Calculated properties

Formula & Space group & System & Method & Result \\
\hline
CoPt12Ni3 & P4/mmm & - & EAM (force field) & lowest Γ-point phonon frequency excluding acoustic modes (imaginary reported as negative) 47.11 cm⁻¹ \\
CuAsN2 & I-42d & - & PET-OMAD-S (machine-learned potential) & lowest Γ-point phonon frequency excluding acoustic modes (imaginary reported as negative) 90.23 cm⁻¹ \\
C3H9Br2IS & C2/c & pressurized to 4 GPa & PBEsol & lowest Γ-point phonon frequency excluding acoustic modes (imaginary reported as negative) -51.16 cm⁻¹ \\
Ti2MoIr2CoAl2 & P-4m2 & - & MACE-MPA-0 (machine-learned potential) & lowest Γ-point phonon frequency excluding acoustic modes (imaginary reported as negative) 109.1 cm⁻¹ \\
CoMo11 & Immm & - & MACE-MPA-0 (machine-learned potential) & lowest Γ-point phonon frequency excluding acoustic modes (imaginary reported as negative) 106.4 cm⁻¹ \\
Sc3RuIr2In3 & P-62m & - & PET-OMAD-S (machine-learned potential) & lowest Γ-point phonon frequency excluding acoustic modes (imaginary reported as negative) 71.00 cm⁻¹ \\
Pb3SSe2 & P-3m1 & -0.75% biaxial strain in the (0001) plane & PBEsol & lowest Γ-point phonon frequency excluding acoustic modes (imaginary reported as negative) 40.58 cm⁻¹ \\
ScTiNi4Al2 & P-6m2 & - & SevenNet-l3i5 (machine-learned potential) & lowest Γ-point phonon frequency excluding acoustic modes (imaginary reported as negative) 89.86 cm⁻¹ \\
Cu2AlInO4 & R-3m & - & r2SCAN+D3(BJ)-ATM & lowest Γ-point phonon frequency excluding acoustic modes (imaginary reported as negative) 28.40 cm⁻¹; direction-averaged optical dielectric constant 5.098; polarization-averaged long-wavelength refractive index 2.258 \\
C3H6N8 & P-1 & pressurized to 2 GPa & r2SCAN+D3(BJ) & lowest Γ-point phonon frequency excluding acoustic modes (imaginary reported as negative) 62.83 cm⁻¹ \\
Cr3Re4 & I4/mmm & - & PET-OMat-S (machine-learned potential) & lowest Γ-point phonon frequency excluding acoustic modes (imaginary reported as negative) 12.14 cm⁻¹ \\
CsAgO2 & Pmmm & - & PBEsol & lowest Γ-point phonon frequency excluding acoustic modes (imaginary reported as negative) 55.65 cm⁻¹ \\
Lu2ScAlO6 & C2/m & [010] axis strained uniaxially by +3% & PBEsol & lowest Γ-point phonon frequency excluding acoustic modes (imaginary reported as negative) -52.35 cm⁻¹; direction-averaged optical dielectric constant 4.525; polarization-averaged long-wavelength refractive index 2.127 \\
LiAlTe2 & I-42d & - & PBEsol & lowest Γ-point phonon frequency excluding acoustic modes (imaginary reported as negative) 45.38 cm⁻¹; direction-averaged optical dielectric constant 6.302; polarization-averaged long-wavelength refractive index 2.510; optical anisotropy Δn (ne − no) 0.066 \\
Ru3AgCu4 & Cm & - & SevenNet-0 (machine-learned potential) & lowest Γ-point phonon frequency excluding acoustic modes (imaginary reported as negative) -44.94 cm⁻¹ \\
C3H5I5NNb & Pna21 & - & PET-MAD-S 1.6+D3(BJ) (machine-learned potential) & lowest Γ-point phonon frequency excluding acoustic modes (imaginary reported as negative) 11.32 cm⁻¹ \\
Au4MnGa & Cmmm & - & MACE-MPA-0 (machine-learned potential) & lowest Γ-point phonon frequency excluding acoustic modes (imaginary reported as negative) 21.27 cm⁻¹ \\
Sc3Ge4 & Cmcm & - & MACE-MPA-0 (machine-learned potential) & lowest Γ-point phonon frequency excluding acoustic modes (imaginary reported as negative) 57.49 cm⁻¹ \\
NbMo & Pm-3m & [110] axis strained uniaxially by -3% & PBEsol & lowest Γ-point phonon frequency excluding acoustic modes (imaginary reported as negative) 253.2 cm⁻¹ \\
B4Al3Sb4As3 & Imm2 & - & PET-OMat-S (machine-learned potential) & lowest Γ-point phonon frequency excluding acoustic modes (imaginary reported as negative) 38.62 cm⁻¹ \\
Nb6Re7 & R-3m & - & PET-OMat-S (machine-learned potential) & lowest Γ-point phonon frequency excluding acoustic modes (imaginary reported as negative) 70.07 cm⁻¹ \\
Ru4Ni & Immm & - & PET-OMat-S (machine-learned potential) & lowest Γ-point phonon frequency excluding acoustic modes (imaginary reported as negative) 115.1 cm⁻¹ \\
Ti2TaAl & P4/mmm & - & PBEsol & lowest Γ-point phonon frequency excluding acoustic modes (imaginary reported as negative) 178.5 cm⁻¹ \\
Pt3Ag5 & R-3m & - & PET-MAD-S 1.6 (machine-learned potential) & lowest Γ-point phonon frequency excluding acoustic modes (imaginary reported as negative) 67.93 cm⁻¹ \\